DFT results

According to MACE-MPA-0 (machine-learned potential), BiSb3Se2S4 [Pm] (remark: doubtful: it includes the strain energy of another functional's geometry) has an E_mix (ref. BiSb3Se6 and BiSb3S6, both Cm) of -2.634 meV per atom.

According to DFT-LDA, BiSb3Se5S [Pm] (remark: doubtful: it includes the strain energy of another functional's geometry) has an E_mix (ref. BiSb3Se6 and BiSb3S6, both Cm) of 7.983 meV per atom.